DFT results

| formula | space group | case | theory | computed bandgap energy [eV] |
|---|---|---|---|---|
| tetragonal BiGa2Rh4Nb4Sb | I-4 | on the lattice of Nb4Co4Ga2BiSb | HSEsol | 0.94 |
| rhombohedral Zn2Mg2S3Te | R3m | - | M05 | 2.20 |
| cubic IrWTa2 | Fm-3m | - | M06-SX | 0.00 |
| rhombohedral CaSr3N2F2 | R-3m | - | optB88-vdW | 1.38 |